With r²SCAN, we obtain for Hf5ZrN6 in P2/m, no. 10 a lattice constant a of 5.551 Å, a lattice constant b of 3.194 Å, a lattice constant c of 7.841 Å and a β of the conventional cell of 90.11 °.
With r²SCAN, we obtain for I substituting for S (site 3 of 5) in Cd8S5Se3 in P3m1 (1 in 15) a lattice constant a of 4.256 Å, a lattice constant c of 27.82 Å, a mean distance from the doped site to its 4 nearest neighbours of 3.029 Å and a change in volume per atom of 2.381 %.
With GGA-PBE, we obtain for Mn2NH in R-3m a lattice constant a of 2.776 Å and a lattice constant c of 13.69 Å.
Calculations on C substituting for B in orthorhombic OsB2 in Pmmn (25% C) with r²SCAN yield a lattice constant a of 2.815 Å, a lattice constant b of 4.814 Å, a lattice constant c of 4.214 Å, a mean distance from the doped site to its 3 nearest neighbours of 1.595 Å and a change in volume per atom of -0.427 %.
Calculations on ScGaO3 in R-3, no. 148 with GGA-PBEsol yield a lattice constant a of 5.165 Å, a lattice constant c of 13.82 Å, a density of 5.076 g/cm³, a mean distance to the nearest neighbour of 1.969 Å and a mean distance from Sc to its 6 nearest neighbours of 2.117 Å.
With GGA-PBEsol, we obtain for YCu3Te3 in R-3, no. 148 a lattice constant a of 7.308 Å and a lattice constant c of 20.66 Å.
Calculations on LiOsO3 in R-3c with GGA-PBE yield a lattice constant a of 5.147 Å, a lattice constant c of 13.22 Å, a density of 8.054 g/cm³, a mean distance to the nearest neighbour of 1.926 Å and a mean distance from Li to its 3 nearest neighbours of 1.917 Å. In the lab, it shows a = 5.07, c = 13.224 Å (centrosymmetric R-3c, 300 K, neutron diffraction).
Calculations on C substituting for N (site 2 of 4) in In3GaN4 in P3m1 (25% C) with GGA-PBE yield a lattice constant a of 3.476 Å, a lattice constant c of 11.68 Å, a mean distance from the doped site to its 4 nearest neighbours of 2.223 Å and a change in volume per atom of 1.616 %.
Calculations on Bi_S in ordered Ag2S0.5Se0.5 in Amm2, no. 38 (1/4 substitution) with GGA-PBE yield a lattice constant a of 8.020 Å, a lattice constant b of 4.492 Å, a lattice constant c of 8.046 Å, a mean distance from the doped site to its 5 nearest neighbours of 2.929 Å and a change in volume per atom of 2.108 %.
Calculations on L10 MnGa in P4/mmm, no. 123 with GGA-PBE yield a lattice constant a of 2.718 Å, a lattice constant c of 3.661 Å, a density of 7.657 g/cm³, a mean distance to the nearest neighbour of 2.654 Å and a shortest distance between two atoms of 2.654 Å.
Calculations on ordered Ga0.75Al0.25As0.75Sb0.25 in Amm2, no. 38 with r²SCAN yield a lattice constant a of 4.095 Å, a lattice constant b of 8.189 Å and a lattice constant c of 11.57 Å.
Calculations on Hf2ZrC3 in P-3m1, no. 164 with GGA-PBE yield a lattice constant a of 3.301 Å, a lattice constant c of 8.085 Å, a density of 10.54 g/cm³, a mean distance to the nearest neighbour of 2.330 Å and a shortest distance between two atoms of 2.325 Å.
With GGA-PBEsol, we obtain for Al_Si (site 4 of 4) in ordered Sn0.2Si0.8C in R3m, no. 160 (1/16 substitution) a lattice constant a of 3.177 Å, a lattice constant c of 39.39 Å, a mean distance from the doped site to its 4 nearest neighbours of 1.987 Å and a change in volume per atom of 0.656 %.
With GGA-PBEsol, we obtain for Sb_Ge in GeCu2O4 in Fddd, no. 70 (1/4 substitution) a lattice constant a of 7.944 Å, a lattice constant b of 7.947 Å, a lattice constant c of 9.980 Å, a mean distance from the doped site to its 4 nearest neighbours of 1.967 Å and a change in volume per atom of 2.769 %.
Calculations on SiC2N4 in Pn-3m, no. 224 with GGA-PBE yield a lattice constant a of 6.684 Å, a density of 1.202 g/cm³, a mean distance to the nearest neighbour of 1.277 Å and a mean distance from Si to its 4 nearest neighbours of 1.685 Å.
With r²SCAN, we obtain for Ru3Pt in Imm2 a lattice constant a of 2.726 Å, a lattice constant b of 8.657 Å, a lattice constant c of 4.721 Å, a density of 14.86 g/cm³, a mean distance to the nearest neighbour of 2.651 Å and a shortest distance between two atoms of 2.648 Å.